First-principles data

At the GGA-PBE level, alpha-calcium fluoride ([110] axis strained uniaxially by -1.5%) shows an E_strained − E_unstrained of 0.918 meV atom⁻¹ and an applied uniaxial stress (σ > 0 for tension) of -1.352 GPa. At the GGA-PBE level, a nanosheet of SnGeS2Se2 shows an average in-plane Young's modulus of the sheet of 63.56 N/m. According to GGA-PBEsol, NbVO4 [No. 7] ((001)-plane biaxial strain: -0.8%) has a total magnetic moment per atom of 0.33 μB per atom. According to RPBE, KTaO3 [R-3] has an average electron effective mass of 3.06 m_0. Measurements on KTaO3 (phase not stated) find an electron mass of 0.8 m_e (n-type, slightly oxygen-deficient, from transport, transport measurements). At the r²SCAN level, MgGeSb2 [No. 160] shows a density of states within about 0.2 eV of the Fermi energy of 0.301 states/eV per atom and a mean magnitude of the group velocity on the Fermi surface of 3.564 10⁵ m/s. According to GGA-PBEsol, MgKAs [No. 129] has a volume per atom of 26.4 Å³/atom. At the HSE06@PBE level, BaSr3HF7 [No. 38] shows a theoretical Eg (direct) of 6.033 eV. At the LDA level, Al2AsSb [No. 160] (remark: without LO-TO splitting) shows a highest phonon wavenumber at q = 0 (without LO–TO splitting) of 362 cm-1.